Computed values

crystal  space group  method  result  experiment
rhombohedral Ba2PbUO6  R-3, #148  r²SCAN+rVV10  D_calc 7.78 g/cm^3; atomization energy per atom 6.02 eV/atom  -
tetragonal LiGaS2  I-42d, #122  r²SCAN+rVV10  D_calc 2.97 g/cm^3; E_hull (compound itself excluded from the hull) -97 meV atom⁻¹; atomization energy per atom 3.89 eV/atom  LiGaS2 (Pna21): density 2.94 g/cm³ (calculated X-ray density)